Computed values

| Crystal | Symmetry | Case | Functional | Result |
|---|---|---|---|---|
| cubic Zn2C | Fm-3m | - | SevenNet-l3i5 (machine-learned potential) | longitudinal acoustic velocity (polycrystalline average) 5.679 km/s; polycrystalline transverse sound velocity 3.075 km/s; θD from elastic constants 455.8 K |
| orthorhombic PtRuV2 | Pmmm | 1/1 superlattice | LDA | V/N 13 Å3/atom |